## Sr2TiPd4Sb3 (P-4m2, no. 115)
r²SCAN results
electronic DOS at the Fermi energy: 0.50 per eV per atom

## Au8Zn2Sn (C2/m)
r²SCAN results
electronic DOS at the Fermi energy: 0.31 per eV per atom

## NaCuScTe3 (P21/m, no. 11)
r2SCAN+rVV10 results
electronic DOS at the Fermi energy: 0.35 per eV per atom

## RaMnBi2 (I4/mmm, no. 139)
r2SCAN+rVV10 results
electronic DOS at the Fermi energy: 0.16 per eV per atom

## Ba4Mg3Ga2 (C2/m, no. 12)
r²SCAN results
electronic DOS at the Fermi energy: 0.65 per eV per atom

## Cr5B3 (I4/mcm, no. 140)
r²SCAN results
electronic DOS at the Fermi energy: 0.70 per eV per atom

## Y4SnBi2 (I-42d, no. 122)
r2SCAN+rVV10 results
electronic DOS at the Fermi energy: 0.40 per eV per atom

## LaNiPdSb2 (P4/nmm)
r²SCAN results
electronic DOS at the Fermi energy: 0.45 per eV per atom